First-principles data

DFT (PBE) run on monoclinic SnGe2SiO8 in C2 finished: CBM effective mass = 0.55 m_e